DFT results

C10H18CuN2O8 (space group P21/c, #14) / r2SCAN+rVV10 / volume 8.7 Å³/atom
Ca3Rh4Sn4 (space group I-43m) / DFT-r2SCAN / volume 23.1 Å³/atom
Ba3Be2O5 (space group P21/c) / DFT-r2SCAN / volume 16.6 Å³/atom
CrBaF4 (space group C2/m, #12) / r2SCAN+U / volume 17.6 Å³/atom